DFT results

O₃ on α-cristobalite SiO₂(101) with 2.4 trimethylsiloxy and 2.4 OH groups per nm² (intact molecule, surface coverage 0.61 nm^-2) was studied in r2SCAN+rVV10 (remark: one of several forms of this termination; at best metastable, as a reacted form is lower in r2SCAN+rVV10), where its length of the shortest O-H···O H-bond, measured from the surface H atom to the acceptor equals 2.03 Å and its largest O-O bond length change, adsorbed minus free molecule equals 0.010 Å. dichloro(tetramethylethylenediamine)cobalt adsorbed on hydroxylated α-Al2O3(0001), with 15.3 bridging OH per nm² (intact molecule, surface coverage 0.73 nm^-2) was studied in r2SCAN+rVV10, where its minimum H-bond length, surface O-H···Cl (H···acceptor distance) equals 2.40 Å, its largest change in d(Co–Cl) from the free to the adsorbed molecule equals 0.028 Å and its largest change in d(Co–N) from the free to the adsorbed molecule equals -0.015 Å.